Within r2SCAN+rVV10//rev-vdW-DF2, H2O* ⟶ OH* + H* at the Si-terminated (011) facet of PtSi (lattice constants b < a < c) (remark: the same calculation in rev-vdW-DF2 missed its lab check) is found to have a forward barrier Ea,fwd, referenced to the adsorbed reactant of 0.31 eV and a TS energy vs. gas-phase reactant of -0.40 eV.

Within r2SCAN ΔSCF on r2SCAN+rVV10 geometries, a C atom (in C2H5Al; bonded to 3 H and Al) of the adsorbed product of the step O-AlMe2* + H → O-AlMe(CH2)* + H2 (earlier: AlMe3 monomer binds at O-H and loses Me as CH4) on α-cristobalite SiO2(101) surface with 4.9 single silanol groups per nm² (adsorbate coverage of 0.61 per nm²) (remark: its lab check passed, but had no case like this; the product may have lower forms) is found to have a C 1s core-level binding energy (CLBE, from the surface's pre-adsorption vacuum level, aligned to one measured peak) of 289.16 eV.

Cu_3 cluster adsorbed on Ag(111) (most stable three-dimensional or standing geometry) was studied in r2SCAN+rVV10, where its shortest Cu-Cu distance in the cluster equals 2.30 Å, its shortest bond length to surface Ag equals 2.55 Å, its Σq_Bader over the cluster atoms equals 0.10 e, its net spin magnetization of the cluster by Hirshfeld partitioning equals 0.0 Bohr magnetons and its adhesion energy from a single-point free-cluster reference at the supported geometry (positive if bound) equals 4.34 eV.

Within HSE06 hybrid DFT, a Ti(Si) center in 4H-SiC (P63mc, hexagonal) (4H polytype, charge -1, spin 1/2, on the quasi-cubic site of Si, about C1 symmetry, nucleus: Si with 4 C at 1.84 to 1.91 Å, 3.02 Å from the atom with the most spin) (remark: not fully relaxed; sensitive to the k-mesh; rough, as it's sensitive to the k-mesh; the isotropic part lacks core polarization) is found to have a ²⁹Si A-tensor principal component of least magnitude of -40.8 MHz, a ²⁹Si principal hyperfine coupling constant (intermediate in magnitude) of -41.3 MHz and a ²⁹Si HF tensor principal value Aii (largest in magnitude) of -44.3 MHz.